Relaxed structures from a DFT study of Hf on Mg's site in MgZn3Se4 (P-43m)

They can include metastable forms and reference structures, such as a clean host or a free molecule. Learned potentials proposed many of the starting structures, and made any amorphous part.

A periodic cell (HfMg5Se24Zn18, charge -2), relaxed in DD-RSH-CAM:
48
Lattice="-5.7376 -5.7376 5.7376 -5.7376 5.7376 5.7376 -5.7376 0 -11.4751" pbc="T T T"
Zn -8.503 0.055 -8.627
Se -7.192 1.476 -7.109
Se -10.112 4.247 -7.064
Zn -9.349 -3.505 -6.508
Mg -5.75 -0.016 -5.67
Zn -8.597 2.842 -5.68
Mg -11.459 0.028 -5.631
Hf -11.124 -5.27 -5.418
Se -7.223 -1.481 -4.312
Se -12.832 4.317 -4.334
Se -9.936 1.441 -4.2
Se -9.587 -4.137 -3.861
Zn -12.255 -3.504 -3.658
Zn -5.782 -2.77 -2.889
Zn -2.839 0.008 -2.864
Zn -11.393 2.889 -2.885
Zn -8.534 -0.117 -2.793
Zn -14.457 0.136 -2.623
Se -10.08 -1.497 -1.531
Se -4.243 -1.435 -1.436
Se -12.79 1.534 -1.437
Se -7.15 1.483 -1.44
Se -9.964 4.277 -1.39
Se -7.057 -4.246 -1.338
Zn -8.652 -2.787 -0.096
Mg -11.369 -0.001 -0.027
Mg -5.691 0.041 0.016
Zn -8.57 2.851 0.041
Se -9.943 -4.274 1.439
Se -7.237 -1.39 1.408
Se -4.222 1.513 1.44
Se -12.84 -1.481 1.452
Se -10.006 1.504 1.508
Se -7.141 4.276 1.489
Zn -11.416 -2.907 2.849
Zn -5.802 -2.761 2.859
Zn -8.603 0.037 2.878
Zn -5.712 2.826 2.898
Zn -14.106 -0.117 3.05
Se -7.188 -4.251 4.243
Se -4.345 -1.27 4.184
Se -10.022 -1.433 4.259
Se -7.181 1.455 4.312
Zn -8.543 -2.803 5.71
Mg -11.368 0.02 5.832
Zn -8.562 2.89 5.753
Se -7.38 -1.24 7.232
Se -10 1.566 7.265

A periodic cell (HfMg5Se24Zn18, charge +1, net moment 1 μB), relaxed in DD-RSH-CAM:
48
Lattice="-5.7376 -5.7376 5.7376 -5.7376 5.7376 5.7376 -5.7376 0 -11.4751" pbc="T T T"
Se -7.166 1.459 -7.213
Se -9.989 4.233 -7.216
Zn -8.541 -2.801 -5.778
Mg -5.708 0.016 -5.735
Zn -8.554 2.831 -5.712
Se -9.981 -4.21 -4.283
Se -7.172 -1.432 -4.282
Se -10.001 1.452 -4.288
Zn -8.586 0.007 -2.868
Zn -2.895 -0.023 -2.9
Zn -11.483 -2.809 -2.838
Zn -11.422 2.836 -2.845
Se -7.198 -4.258 -1.483
Se -4.278 -1.45 -1.463
Se -9.997 -1.441 -1.459
Se -12.924 1.463 -1.462
Se -7.192 1.477 -1.468
Se -10.007 4.293 -1.471
Zn -8.598 -2.865 -0.01
Mg -11.455 0.011 0.001
Mg -5.744 0.012 -0.017
Zn -8.599 2.877 -0.01
Se -12.921 -1.452 1.446
Se -7.199 -1.442 1.441
Se -10.004 1.478 1.449
Se -4.272 1.466 1.441
Se -9.999 -4.258 1.463
Se -7.192 4.294 1.451
Zn -5.709 -2.811 2.816
Zn -8.61 0.008 2.849
Zn -5.774 2.84 2.824
Zn -11.464 2.874 2.849
Zn -11.471 -2.863 2.869
Zn -14.304 -0.024 2.881
Zn -2.879 0.05 2.878
Se -7.213 -4.21 4.261
Se -10.025 -1.431 4.263
Se -4.261 -1.439 4.258
Se -7.195 1.454 4.266
Hf -5.73 -5.723 5.729
Mg -11.49 0.016 5.716
Mg -5.729 0.01 5.725
Zn -8.642 2.832 5.691
Zn -8.653 -2.803 5.752
Se -7.194 -1.44 7.193
Se -10.028 1.457 7.193
Se -7.209 4.232 7.197
Zn -8.577 0.045 8.574

A periodic cell (HfMg5Se24Zn18, charge -4, net moment 2 μB), relaxed in DD-RSH-CAM with forces of up to 0.12 eV/Å left:
48
Lattice="-5.7376 -5.7376 5.7376 -5.7376 5.7376 5.7376 -5.7376 0 -11.4751" pbc="T T T"
Se -7.157 -1.204 -10.049
Se -7.204 1.389 -7.141
Zn -8.652 -2.925 -5.819
Mg -5.72 0.002 -5.642
Zn -8.505 2.735 -5.517
Se -10.151 -4.351 -4.388
Se -7.303 -1.453 -4.281
Se -10.125 1.413 -4.262
Se -4.197 1.324 -4.154
Zn -11.48 3.095 -2.954
Zn -11.588 -2.921 -2.945
Zn -5.766 -2.839 -2.898
Zn -8.742 -0.071 -2.822
Zn -5.608 2.659 -2.679
Zn -2.25 -0.458 -2.459
Se -12.864 1.739 -1.601
Se -7.288 -4.216 -1.507
Se -4.331 -1.495 -1.473
Se -10.017 4.365 -1.474
Se -10.209 -1.485 -1.419
Se -7.279 1.309 -1.4
Se -14.449 -0.843 -0.796
Mg -11.948 -0.059 -0.1
Zn -8.797 2.74 -0.063
Zn -8.783 -2.926 0.027
Mg -5.705 -0.057 0.069
Se -7.331 4.22 1.152
Se -7.298 -1.511 1.4
Se -10.234 1.332 1.38
Se -4.372 1.529 1.523
Se -12.795 -1.623 1.793
Zn -5.69 -2.911 2.745
Zn -8.778 -0.109 2.812
Zn -14.362 0.03 2.787
Zn -2.975 0.041 2.873
Zn -5.732 3.423 3.018
Se -7.186 1.201 4.059
Se -7.099 -4.15 4.326
Se -4.353 -1.443 4.293
Se -10.04 -1.506 4.398
Zn -7.644 3.378 4.992
Hf -5.494 5.273 5.138
Mg -11.527 0.103 5.731
Zn -8.57 -2.911 5.844
Mg -5.927 -0.088 5.771
Se -9.956 1.615 6.983
Se -7.374 -1.415 7.346
Zn -9.789 -0.358 8.425

A periodic cell (HfMg5Se24Zn18, charge -3, net moment 1 μB), relaxed in DD-RSH-CAM:
48
Lattice="-5.7376 -5.7376 5.7376 -5.7376 5.7376 5.7376 -5.7376 0 -11.4751" pbc="T T T"
Zn -8.477 0.066 -8.635
Se -7.131 1.491 -7.169
Se -10.178 4.119 -7.029
Zn -9.222 -3.273 -6.132
Mg -5.747 -0.042 -5.747
Zn -8.605 2.754 -5.731
Mg -11.566 -0.047 -5.575
Hf -11.143 -5.25 -5.473
Se -7.199 -1.487 -4.323
Se -12.804 4.343 -4.31
Se -9.953 1.387 -4.219
Se -9.617 -4.178 -3.79
Zn -12.276 -3.386 -3.835
Zn -5.751 -2.8 -2.906
Zn -2.811 -0.001 -2.905
Zn -11.382 2.869 -2.899
Zn -8.541 -0.123 -2.815
Zn -15.029 0.595 -2.063
Se -10.045 -1.511 -1.525
Se -4.207 -1.455 -1.464
Se -7.132 1.46 -1.472
Se -12.76 1.583 -1.41
Se -9.911 4.263 -1.428
Zn -8.611 -2.824 -0.115
Mg -11.382 0 -0.077
Mg -5.676 0.007 -0.015
Zn -8.547 2.836 0.014
Se -9.94 -4.315 1.386
Se -12.824 -1.535 1.387
Se -7.227 -1.397 1.398
Se -4.217 1.474 1.399
Se -9.992 1.482 1.475
Se -7.113 4.245 1.466
Zn -11.401 -2.934 2.799
Zn -5.754 -2.741 2.857
Zn -8.617 0.013 2.869
Zn -5.703 2.761 2.876
Zn -14.039 -0.153 2.989
Se -7.18 -4.255 4.187
Se -10.022 -1.478 4.228
Se -4.345 -1.243 4.229
Se -7.2 1.419 4.297
Se -12.743 1.451 4.386
Zn -8.476 -2.786 5.72
Mg -11.304 -0.008 5.841
Zn -8.495 2.909 5.766
Se -9.988 1.603 7.232
Se -7.557 -1.148 7.297

A periodic cell (HfMg5Se24Zn18, net moment 2 μB), relaxed in DD-RSH-CAM:
48
Lattice="-5.7376 -5.7376 5.7376 -5.7376 5.7376 5.7376 -5.7376 0 -11.4751" pbc="T T T"
Se -7.182 1.449 -7.213
Mg -5.725 0 -5.752
Zn -8.579 -2.842 -5.736
Zn -8.584 2.841 -5.742
Se -7.176 -1.44 -4.275
Se -10.013 1.458 -4.28
Se -9.969 -4.23 -4.234
Se -12.97 4.231 -4.24
Zn -8.603 0.004 -2.872
Zn -2.89 0.001 -2.896
Zn -11.47 -2.841 -2.849
Zn -11.472 2.841 -2.848
Se -4.268 -1.462 -1.464
Se -7.195 1.466 -1.467
Se -10.008 4.273 -1.465
Se -7.186 -4.266 -1.449
Se -10.012 -1.435 -1.447
Se -12.941 1.447 -1.445
Zn -8.605 -2.86 -0.004
Mg -11.479 0.002 0.017
Mg -5.732 0.002 -0.022
Zn -8.604 2.866 -0.004
Se -10.024 -4.266 1.442
Se -7.199 -1.436 1.441
Se -4.269 1.446 1.438
Se -12.942 -1.463 1.459
Se -10.014 1.466 1.46
Se -7.202 4.273 1.46
Zn -5.739 -2.839 2.842
Zn -5.738 2.84 2.841
Zn -11.478 -2.865 2.863
Zn -14.32 0.001 2.889
Zn -8.607 0.004 2.866
Zn -2.887 -0.004 2.883
Zn -11.469 2.872 2.868
Se -7.242 -4.228 4.226
Se -4.236 4.228 4.231
Se -4.286 -1.463 4.288
Se -10.035 -1.439 4.27
Se -7.197 1.458 4.274
Hf -5.735 -5.73 5.731
Zn -8.631 -2.842 5.729
Mg -11.486 0.001 5.748
Mg -5.737 0.007 5.735
Zn -8.624 2.843 5.736
Se -7.186 -1.464 7.181
Se -10.027 1.45 7.207
Zn -8.583 -0.002 8.585

A periodic cell (HfMg5Se24Zn18, charge -2, net moment 2 μB), relaxed in DD-RSH-CAM:
48
Lattice="-5.7376 -5.7376 5.7376 -5.7376 5.7376 5.7376 -5.7376 0 -11.4751" pbc="T T T"
Se -7.275 -1.494 -9.769
Se -7.143 1.425 -7.153
Zn -8.703 -2.931 -5.781
Mg -5.68 -0.003 -5.66
Zn -8.516 2.832 -5.684
Se -10.153 -4.415 -4.401
Se -7.264 -1.515 -4.355
Se -12.931 -1.445 -4.26
Se -10.031 1.453 -4.286
Se -4.194 1.367 -4.196
Zn -11.498 -2.932 -2.923
Zn -8.617 -0.053 -2.902
Zn -5.673 2.78 -2.893
Zn -11.453 2.838 -2.8
Zn -2.35 -0.436 -2.363
Se -7.271 -4.311 -1.513
Se -15.5 -1.491 -1.491
Se -10.035 -1.519 -1.509
Se -4.477 -1.489 -1.528
Se -7.212 1.401 -1.513
Se -12.929 1.433 -1.43
Se -10.017 4.262 -1.44
Zn -8.679 -2.953 0.018
Mg -11.492 -0.078 -0.028
Mg -5.693 0.051 0.024
Zn -8.606 2.797 -0.048
Se -7.204 4.251 1.273
Se -7.218 -1.472 1.356
Se -10.045 1.406 1.413
Se -12.902 -1.482 1.513
Se -4.376 1.546 1.543
Zn -5.672 -2.837 2.744
Zn -8.652 -0.115 2.815
Zn -14.411 -0.022 2.82
Zn -11.554 2.805 2.802
Zn -2.959 0.126 2.893
Zn -6.192 3.4 3.39
Se -7.248 -3.998 4.233
Se -7.254 1.283 4.219
Se -10.088 -1.458 4.286
Se -4.295 -1.439 4.27
Zn -8.104 3.4 5.256
Hf -6.042 5.457 5.456
Mg -5.768 -0.015 5.722
Zn -8.717 -2.836 5.832
Mg -11.464 0.085 5.751
Se -9.946 1.555 7.092
Zn -8.619 0.111 8.508

A periodic cell (HfMg5Se24Zn18, net moment 2 μB), relaxed in HSE06 with forces of up to 0.18 eV/Å left:
48
Lattice="-5.7376 -5.7376 5.7376 -5.7376 5.7376 5.7376 -5.7376 0 -11.4751" pbc="T T T"
Se -7.191 1.458 -7.217
Mg -5.726 0.001 -5.751
Zn -8.585 -2.847 -5.735
Zn -8.59 2.847 -5.743
Se -7.186 -1.449 -4.27
Se -10.008 1.463 -4.275
Se -12.957 4.242 -4.252
Se -9.982 -4.242 -4.246
Zn -5.732 -2.864 -2.869
Zn -11.47 -2.846 -2.855
Zn -8.603 0.004 -2.872
Zn -2.884 0 -2.89
Zn -11.473 2.846 -2.853
Se -7.196 -4.26 -1.458
Se -4.263 -1.467 -1.469
Se -10.007 -1.444 -1.458
Se -12.946 1.456 -1.454
Se -7.2 1.472 -1.472
Se -10.003 4.268 -1.471
Zn -8.605 -2.857 -0.004
Mg -11.479 0.003 0.015
Mg -5.732 0.003 -0.02
Zn -8.604 2.868 -0.004
Se -4.264 1.455 1.448
Se -10.014 -4.26 1.451
Se -12.947 -1.468 1.464
Se -7.204 -1.445 1.451
Se -10.01 1.472 1.465
Se -7.207 4.268 1.465
Zn -5.739 -2.845 2.848
Zn -5.737 2.845 2.846
Zn -11.477 -2.864 2.863
Zn -14.326 -0.001 2.884
Zn -8.607 0.004 2.866
Zn -2.88 -0.007 2.876
Se -7.229 -4.24 4.239
Se -4.249 4.239 4.244
Se -4.276 -1.467 4.277
Se -10.024 -1.448 4.265
Se -7.202 1.463 4.269
Hf -5.734 -5.732 5.73
Zn -8.625 -2.848 5.728
Mg -11.485 0.002 5.747
Mg -5.736 0.004 5.735
Zn -8.618 2.848 5.737
Se -7.196 -1.467 7.192
Se -10.018 1.459 7.211
Zn -8.591 -0.005 8.592
